Calculated properties

Compound	Space group	Theory	D_calc [g/cm³]	Mean nearest-neighbour distance [angstrom]	Average distance between In and its 6 nearest neighbours [angstrom]	Average distance between Cd and its 6 nearest neighbours [angstrom]
Au₈CdInSb₆	No. 71	r2SCAN meta-GGA	11.47	2.835	2.846	2.843